Computed values

[PBE] Ga3PAs2(010) slab in #44, film thickness 18.0 Å: mean distance to the closest neighbouring atom = 2.416 angstrom, film thickness (nucleus to nucleus) = 16.51 angstrom, shortest interatomic distance = 2.357 angstrom
[PBE] NiAg2Al3(110) slab in #123, film thickness 6.3 Å: work function = 4.52 eV
[LDA] α-BeCl2 in Ibam, neutral Be vacancy, 30-atom cell: calculated maximum bandgap in the neighbourhood of the Fermi energy = 5.671 eV, calculated electronic gap between occupied and empty levels = 0.436 eV
[LDA] beta-cobalt(111) slab, film thickness 14.0 Å: near-Fermi-level density of states (DOS, window half-width ≈ 0.2 eV) = 1.137 states/eV per atom, spin polarization around the Fermi energy = -69.29 %, largest single-site spin moment (m_max) = 1.688 μ_B
[PBE] WMoN2 in P3m1, (11-20) surface, 7.3 Å film (remark: doubtful: it includes the strain energy of another functional's geometry): specific surface energy = 1.34 J/m^2
[rev-vdW-DF2] Ta2Se in P4/nmm, (100) surface, 5.0 Å film: near-Fermi-level density of states (DOS, window half-width ≈ 0.2 eV) = 0.688 states/eV per atom
[LDA] ordered Ga2AsBr0.5Cl0.5 in #6 (remark: doubtful): electron band mass = 0.27 m_e
[PET-MAD-S 1.6 (machine-learned potential)] TiSi (titanium monosilicide) in #65, Ta_Ti center, substitution level 1/16: substitution energy = 0.70 eV
[PBE] VNbSe5 in #10 (remark: doubtful: it includes the strain energy of another functional's geometry): enthalpy of formation = -0.32 eV/atom
[r²SCAN+D3(BJ)] ordered SnS0.5Se1.5 in #8, 2D slab, 1-layer: enthalpy of formation = -0.39 eV/atom
[LDA] GaAl5P6 in #8, neutral Ga_Al center (site 1 of 5), 36-atom simulation cell, with respect to the elemental phases (remark: doubtful: it includes the strain energy of another functional's geometry): formation energy = 0.47 eV
[r2SCAN] cotunnite-type barium hydride(010) slab, film thickness 8.2 Å: specific surface energy = 0.52 J/m^2